Calculations on OH adlayer on the Al/Ru-terminated RuAl(110) surface (slab cell with a surface area of 1.01 nm²) with r²SCAN+rVV10//rev-vdW-DF2 (remark: not checked against measurements; the surface itself rearranges; at best metastable in rev-vdW-DF2; lies above a mixture of thinner and denser layers in rev-vdW-DF2; the slab's lower magnetic state isn't used) yield an E_f per adsorbate at 11.8 nm⁻² (average, referenced to H₂O(g) and H₂(g)) of -0.77 eV. With optB88-vdW//rev-vdW-DF2, we obtain for an adlayer of CH₃CH(CH₂)CH₃ on the Al-terminated (110) facet of ZrAl₃ in the D0₂₃ structure (slab cell with a surface area of 1.47 nm²) (remark: not checked against measurements; the surface itself rearranges; may be far too high, as forms that rebuild the surface were set aside) an E_f per adsorbate at 6.1 nm⁻² (average, referenced to CH₄(g) and H₂(g)) of 2.76 eV. Calculations on Rh(100) with an adlayer of Cl atoms (slab cell with a surface area of 1.16 nm²) with r²SCAN+rVV10//rev-vdW-DF2 (remark: lies above a mixture of thinner and denser layers in rev-vdW-DF2) yield an adlayer formation energy per adsorbate at 11.2/nm², with gas-phase Cl₂ as the reference state of -1.78 eV. Calculations on an adlayer of atomic O on Ir(100) (1.19 nm² cell) with r²SCAN+rVV10//rev-vdW-DF2 yield an adlayer formation energy per adsorbate at 0.8/nm², with gas-phase O₂ as the reference state of -2.18 eV, an adlayer formation energy per adsorbate at 2.5/nm², with gas-phase O₂ as the reference state of -2.22 eV, an adlayer formation energy per adsorbate at 5.0/nm², with gas-phase O₂ as the reference state of -2.24 eV, an adlayer formation energy per adsorbate at 7.6/nm², with gas-phase O₂ as the reference state of -2.14 eV, an adlayer formation energy per adsorbate at 10.1/nm², with gas-phase O₂ as the reference state of -1.93 eV and an adlayer formation energy per adsorbate at 13.4/nm², with gas-phase O₂ as the reference state of -1.78 eV. Calculations on an adlayer of atomic P on Al/Cu-terminated η2-CuAl(001) (axes b < c < a) (1.23 nm² cell) with RPBE//rev-vdW-DF2 (remark: not checked against measurements; the surface itself rearranges) yield an E_f per adsorbate at 6.5 nm⁻² (average, referenced to PH₃(g) and H₂(g)) of -0.55 eV. Calculations on an adlayer of Al(CH3) on Al/Cu-terminated θ-CuAl2(101) (1.41 nm² cell) with optB88-vdW//rev-vdW-DF2 (remark: not checked against measurements) yield a mean energy of formation per adsorbate from Al(s), CH₄(g) and H₂(g) at 10.7 per nm² of 0.39 eV. With r²SCAN+rVV10//rev-vdW-DF2, we obtain for Al(CH₃)-covered Al-terminated NiAl(100) (slab cell with a surface area of 1.0 nm²) (remark: not checked against measurements) a mean energy of formation per adsorbate from Al(s), CH₄(g) and H₂(g) at 9.0 per nm² of -0.07 eV and a mean energy of formation per adsorbate from Al(s), CH₄(g) and H₂(g) at 10.0 per nm² of 0.14 eV. With optB88-vdW//rev-vdW-DF2, we obtain for Al-terminated Ni₂Al₃(101̄1) with an adlayer of C atoms (slab cell with a surface area of 1.21 nm²) (remark: not checked against measurements; lies above a mixture of thinner and denser layers in rev-vdW-DF2) an E_f per adsorbate at 5.0 nm⁻² (average, referenced to CH₄(g) and H₂(g)) of 1.60 eV.